Simulation summary

Task: estimate the DFT-r2SCAN result for SrScGa2Al2 in P-3m1.
Answer: mean Bader charge (Sr) 1.31 e, mean Bader charge (Sc) 1.41 e, mean Bader charge (Ga) -2.03 e and mean Bader charge (Al) 0.67 e

Q: What does DFT-r2SCAN give for Suzuki-type Li6MgBr8 in Fm-3m, no. 225?
A: The mean Bader charge (Li) is 0.91 e, the mean Bader charge (Mg) is 1.71 e and the mean Bader charge (Br) is -0.90 e.